Simulation summary

Within r²SCAN+rVV10, ZrSe3(001) [P21/m] on BaTiO3(100) [P4mm], fit 2 is found to have a work of separation of 0.479 J/m2 and a shortest interfacial contact distance of 3.39 Å.
Ta(100) [Im-3m] on LaOCl(001) [P4/nmm], fit 2 was studied in r²SCAN+rVV10 (remark: this method failed a lab check: work of separation), where its work of separation equals 0.693 J/m2.
YSe(100) [Fm-3m] on Bi2S3(100) [Pnma] was studied in r²SCAN+rVV10 (remark: this method failed a lab check: work of separation), where its work of separation equals 1.22 J/m2.
Within r²SCAN+rVV10, RbHoSe2(0001) [R-3m] on GaAs(111)B [F-43m] is found to have a work of separation of 0.599 J/m2, a shortest interfacial contact distance of 3.42 Å and an interface dipole potential step ΔV of -3.37 eV.
P63/m Si3N4(0001) on R-3m RbLaO2(0001) was studied in r²SCAN+rVV10, where its work of separation equals 0.408 J/m2, its shortest interfacial contact distance equals 3.03 Å and its interface dipole potential step ΔV equals 2.62 eV.
LaSe(100) [Fm-3m] on Si3N4(10-10) [P63/m] was studied in r²SCAN+rVV10 (remark: this method failed a lab check: work of separation), where its work of separation equals 2.12 J/m2.
TbTe(100) [Fm-3m] on LaSe(100) [Fm-3m] was studied in r²SCAN+rVV10, where its work of separation equals 1.13 J/m2, its shortest interfacial contact distance equals 2.86 Å and its work function difference (TbTe minus LaSe) equals 1.05 eV.
Pr2O3(0001) [P-3m1] on SnO2(100) [P42/mnm], fit 3 was studied in r²SCAN+rVV10, where its work of separation equals 1.74 J/m2, its shortest interfacial contact distance equals 1.97 Å and its interface dipole potential step ΔV equals -2.24 eV.
Within r²SCAN+rVV10, Pnma YF3(010) on P42/ncm AuBr(001) is found to have a work of separation of 0.207 J/m2, a shortest interfacial contact distance of 2.99 Å and an interface dipole potential step ΔV of 0.134 eV.
Sr3P4(010) [Fdd2] on Cu3AsS4(010) [Pmn21] was studied in r²SCAN+rVV10, where its work of separation equals 0.869 J/m2, its shortest interfacial contact distance equals 2.18 Å and its interface dipole potential step ΔV equals -1.53 eV.
Pm-3m RuAl(100) on Fm-3m TiN(100), fit 2 was studied in r²SCAN+rVV10, where its work of separation equals 3.62 J/m2, its shortest interfacial contact distance equals 2.17 Å and its work function difference (RuAl minus TiN) equals 1.56 eV.
Within r²SCAN+rVV10, Cmce FeSi2(010) on R-3c InF3(10-14) is found to have a work of separation of 1.53 J/m2 and a shortest interfacial contact distance of 1.66 Å.
Within r²SCAN+rVV10, Au(110) [Fm-3m] on AgAlO2(10-10) [P63/mmc] (remark: this method failed a lab check: work of separation) is found to have a work of separation of 1.07 J/m2.
Within r²SCAN+rVV10, Ta(110) [Im-3m] on CuFeO2(11-20) [R-3m] (remark: this method failed a lab check: work of separation) is found to have a work of separation of 3.52 J/m2.
Within r²SCAN+rVV10, Pmmn RuB2(110) on I41/amd Mg2NF(001), fit 3 (remark: this method failed a lab check: work of separation) is found to have a work of separation of 1.63 J/m2.
Within r²SCAN+rVV10, TiAl(101) [P4/mmm] on Zn2SiO4(21-31) [R-3] (remark: this method failed a lab check: work of separation) is found to have a work of separation of 2.33 J/m2.